Calculated properties

CrB-type NdGa was studied in r2SCAN, where its colour CIELAB (L*) equals 71, its colour CIELAB (a*) equals 2, its colour CIELAB (b*) equals 0.00 and its colour CIELAB (C*) equals 2.
Within r2SCAN, Y2MgRh3 intermetallic (P-3m1) is found to have a colour CIELAB (L*) of 78, a colour CIELAB (a*) of 2, a colour CIELAB (b*) of 15 and a colour CIELAB (C*) of 15.
Within r2SCAN, CrMn2Ni intermetallic (P4/mmm) is found to have a colour CIELAB (L*) of 72, a colour CIELAB (a*) of 3, a colour CIELAB (b*) of -2 and a colour CIELAB (C*) of 4.
MgPtAl3 intermetallic (P2_1/m) was studied in r2SCAN, where its colour CIELAB (L*) equals 84, its colour CIELAB (a*) equals 2, its colour CIELAB (b*) equals -1 and its colour CIELAB (C*) equals 2.
Sc3Ni2Al7 (R-3m) was studied in r2SCAN, where its colour CIELAB (L*) equals 78, its colour CIELAB (a*) equals 2, its colour CIELAB (b*) equals 0.00 and its colour CIELAB (C*) equals 2.
Sr2Mg3Rh2 intermetallic (C2/m) was studied in r2SCAN, where its colour CIELAB (L*) equals 79, its colour CIELAB (a*) equals 1, its colour CIELAB (b*) equals 3 and its colour CIELAB (C*) equals 3.
Hg2Cd intermetallic (I4/mmm) was studied in r2SCAN, where its colour CIELAB (L*) equals 89, its colour CIELAB (a*) equals 1, its colour CIELAB (b*) equals 9 and its colour CIELAB (C*) equals 9.
BaMg9Ga3 intermetallic (C2/m) was studied in r2SCAN, where its colour CIELAB (L*) equals 90, its colour CIELAB (a*) equals 0.00, its colour CIELAB (b*) equals 0.00 and its colour CIELAB (C*) equals 0.00.
Within r2SCAN, Mg4NiBi2 intermetallic (I4/mcm) is found to have a colour CIELAB (L*) of 83, a colour CIELAB (a*) of 2, a colour CIELAB (b*) of 4 and a colour CIELAB (C*) of 4.
the cobalt aluminum sulfide Co4AlS8 (F-43m) was studied in r2SCAN, where its colour CIELAB (L*) equals 71, its colour CIELAB (a*) equals 0.00, its colour CIELAB (b*) equals 3 and its colour CIELAB (C*) equals 4.
PtSbTe4 (P2/m) was studied in r²SCAN+rVV10, where its colour CIELAB (L*) equals 84, its colour CIELAB (a*) equals -2, its colour CIELAB (b*) equals 3 and its colour CIELAB (C*) equals 4.
MgCu4Zn3 intermetallic (P4/mmm) was studied in r2SCAN, where its colour CIELAB (L*) equals 81, its colour CIELAB (a*) equals 20, its colour CIELAB (b*) equals 13 and its colour CIELAB (C*) equals 24.
Sn5PSe4 (I4/mmm) was studied in r²SCAN+rVV10, where its colour CIELAB (L*) equals 85, its colour CIELAB (a*) equals -2, its colour CIELAB (b*) equals -2 and its colour CIELAB (C*) equals 3.
the lanthanum magnesium arsenide La2MgAs2 (P4/mbm) was studied in r²SCAN+rVV10, where its colour CIELAB (L*) equals 72, its colour CIELAB (a*) equals 2, its colour CIELAB (b*) equals 7 and its colour CIELAB (C*) equals 7.
the barium strontium tin oxide Ba4SrSn3O12 (Im-3m) was studied in r2SCAN, where its colour CIELAB (L*) equals 30, its colour CIELAB (a*) equals 0.00, its colour CIELAB (b*) equals -8 and its colour CIELAB (C*) equals 8.
Within r2SCAN, TaNb12Au3 intermetallic (Pmmm) is found to have a colour CIELAB (L*) of 84, a colour CIELAB (a*) of 0.00, a colour CIELAB (b*) of 2 and a colour CIELAB (C*) of 2.